DFT results

At the DFT (r2SCAN) level, Sn substituting for As (next to 1 Ga and 3 In) in In5GaN4As2 (P1) (1 in 4) shows a density of states within about 0.4 eV of the Fermi level of 0.072 states/eV per atom.

At the hybrid DFT (HSE06) level, BaSr<sub>3</sub>Ni<sub>2</sub>O<sub>8</sub> (Amm2) shows a net magnetic moment of 0.02 μB/atom.

At the HISS level, a (010) slab of AgCuGeSe<sub>3</sub> (Cc) (18.1 Å film) shows an electron affinity of 4.72 eV.

According to HISS, a neutral Al<sub>Ni</sub> center in NbCoNiAl (F-43m) (32-atom cell) has a density of states within about 0.4 eV of the Fermi level of 0.311 states/eV per atom, a spin polarisation near the Fermi level of 9.08 %, a net spin moment of the cell of 17.13 μB and a largest spin moment on one atom of 1.783 μB.